Calculated properties

Q: What does phonons at Γ and the response to a field (r2SCAN+rVV10) give for PtGeSe in Pca21 (temperature: 300, carriers: electrons, doping: 19)?
A: The AMSET input static dielectric constant ε0 is 23.9 and the effective polar optical phonon energy is 26 meV.

Task: estimate the phonons at Γ and the response to a field (r2SCAN+rVV10) result for monoclinic InSb2S4I in C2/m (temperature: 300, carriers: holes, doping: 19).
Answer: AMSET input static dielectric constant ε0 43.0 and effective polar optical phonon energy 22 meV